First-principles data

crystal & space group & case & method & remark & result \\
\hline
WSi₂ & Pnma & -0.8% biaxial strain in the (001) plane & PET-OMat-S (machine-learned potential) & - & elastic strain energy 2.419 meV per atom; avg. in-plane stress (+ = tension) -3.433 GPa \\
L10 NiPt & - & +2.4% biaxial strain in the (100) plane & PET-OMat-S (machine-learned potential) & - & elastic strain energy 15.68 meV per atom; avg. in-plane stress (+ = tension) 7.784 GPa \\
NbPdSi & Pnma & -1% uniaxial strain along [100] & PET-MAD-S 1.6 (machine-learned potential) & - & elastic strain energy 0.771 meV per atom; uniaxial stress (tension positive) -1.631 GPa \\
Nb₂V₃Mo & R-3m & -3% biaxial strain in the (0001) plane & mBEEF & - & elastic strain energy 26.46 meV per atom; avg. in-plane stress (+ = tension) -9.411 GPa \\
hexagonal VSi₂ & - & -0.5% biaxial strain in the (11-20) plane & CHGNet 0.3.0 (machine-learned potential) & - & elastic strain energy 0.401 meV per atom; avg. in-plane stress (+ = tension) -1.091 GPa \\
GeAs₄STe₆ & P-3m1 & +1% biaxial strain in the (0001) plane & r2SCAN+rVV10 & - & elastic strain energy 1.688 meV per atom; avg. in-plane stress (+ = tension) 1.008 GPa \\
Pd₅Cu₄ & I4/mmm & +2% biaxial strain in the (100) plane & EAM (force field) & - & elastic strain energy 7.568 meV per atom; avg. in-plane stress (+ = tension) 4.418 GPa \\
Nb₄W₂Mo₃ & P-3m1 & +1% biaxial strain in the (0001) plane, other dimensions held & PBEsol & - & elastic strain energy 4.709 meV per atom; avg. in-plane stress (+ = tension) 5.174 GPa \\
beta-MgMoO₄ & - & +1.5% uniaxial strain along [100] & SevenNet-l3i5 (machine-learned potential) & - & elastic strain energy 0.914 meV per atom; uniaxial stress (tension positive) 1.403 GPa \\
Cu₂HgSiSeS₂Te & Cm & +1% uniaxial strain along [001] & r2SCAN & - & elastic strain energy 0.452 meV per atom; uniaxial stress (tension positive) 0.639 GPa \\
Ca2MoSeO8 & I-4 & +5.4% shear strain between [110] and [001] & PBEsol & - & elastic strain energy 4.067 meV per atom; shear stress component 1.911 GPa \\
Ca₂Al₃Ga₅ & Amm2 & +2% biaxial strain in the (010) plane & optPBE-vdW & doubtful & elastic strain energy 5.045 meV per atom \\
LuCoGa₅ & P4/mmm & -0.8% uniaxial strain along [110] & MACE-MPA-0 (machine-learned potential) & - & elastic strain energy 0.401 meV per atom; uniaxial stress (tension positive) -0.956 GPa \\
NaYSSe & R3m & +4.5% shear strain between [0001] and [1-100] & SevenNet-l3i5 (machine-learned potential) & - & elastic strain energy 2.786 meV per atom; shear stress component 0.828 GPa \\
Sn₃SeTe₂ & I4/mmm & +0.5% uniaxial strain along [001] & WC & - & elastic strain energy 0.331 meV per atom; uniaxial stress (tension positive) 0.694 GPa \\
LiYTi₂O₆ & R3 & +1% uniaxial strain along [11-20], other dimensions held & PBEsol & - & elastic strain energy 0.701 meV per atom; uniaxial stress (tension positive) 2.542 GPa \\
rutile SnO₂ & P4₂/mnm & -2.25% biaxial strain in the (100) plane & MACE-MPA-0 (machine-learned potential) & - & elastic strain energy 10.13 meV per atom; avg. in-plane stress (+ = tension) -5.756 GPa \\
Tl₄SnSe₈ & R3m & -0.75% uniaxial strain along [0001] & r2SCAN & - & elastic strain energy 0.268 meV per atom; uniaxial stress (tension positive) -0.370 GPa \\
In₆GaBi & P4/mmm & +1.5% biaxial strain in the (100) plane & MACE-MPA-0 (machine-learned potential) & - & elastic strain energy 0.069 meV per atom; avg. in-plane stress (+ = tension) 0.039 GPa \\
TaW₇ & P4/mmm & +1% biaxial strain in the (100) plane & PET-MAD-S 1.6 (machine-learned potential) & - & elastic strain energy 4.066 meV per atom; avg. in-plane stress (+ = tension) 3.965 GPa \\
Ta₂RhAuCo₂Cd₂ & P-4m2 & +3% biaxial strain in the (110) plane & PET-OMat-S (machine-learned potential) & - & elastic strain energy 22.12 meV per atom; avg. in-plane stress (+ = tension) 7.239 GPa \\
Te2Se & R3m & +2.4% biaxial strain in the (0001) plane, other dimensions held & rev-vdW-DF2 & - & elastic strain energy 8.414 meV per atom; avg. in-plane stress (+ = tension) 1.801 GPa \\
HgCdSTe & R3m & +2% biaxial strain in the (0001) plane, other dimensions held & PBEsol & - & elastic strain energy 6.939 meV per atom; avg. in-plane stress (+ = tension) 1.918 GPa \\
Ca₃GeO & Imma & +1% uniaxial strain along [100] & r2SCAN & - & elastic strain energy 0.810 meV per atom; uniaxial stress (tension positive) 1.238 GPa \\
zircon-type BiVO₄ & - & +2.25% uniaxial strain along [001], other dimensions held & r2SCAN & - & elastic strain energy 5.653 meV per atom; uniaxial stress (tension positive) 5.803 GPa \\
CaH₂ & Fm-3m & +1% biaxial strain in the (001) plane & LDA & - & elastic strain energy 0.711 meV per atom; avg. in-plane stress (+ = tension) 1.113 GPa \\
Mn₂Ga₂Si & P-3m1 & -1% biaxial strain in the (0001) plane & r2SCAN & doubtful & elastic strain energy 2.570 meV per atom; avg. in-plane stress (+ = tension) -2.958 GPa \\
L12 Mn₃Ge & Pm-3m & +1.6% biaxial strain in the (111) plane, other dimensions held & PET-OMat-S (machine-learned potential) & - & elastic strain energy 8.405 meV per atom; avg. in-plane stress (+ = tension) 6.853 GPa \\
SiO₂ & Cc & +3% shear strain between [010] and [001] & PET-MAD-S 1.6 (machine-learned potential) & - & elastic strain energy 1.236 meV per atom; shear stress component 0.844 GPa \\
BaSrBi₄O₁₂ & C2/m & +1.6% biaxial strain in the (001) plane & PBEsol & - & elastic strain energy 2.130 meV per atom; avg. in-plane stress (+ = tension) 1.423 GPa \\
hexagonal LiO & P63/mmc & -4.5% biaxial strain in the (10-10) plane & r2SCAN & - & elastic strain energy 25.22 meV per atom; avg. in-plane stress (+ = tension) -11.12 GPa \\
gamma-MoC & P-6m2 & +1% uniaxial strain along [1-100] & MACE-MPA-0 (machine-learned potential) & - & elastic strain energy 1.294 meV per atom; uniaxial stress (tension positive) 4.018 GPa \\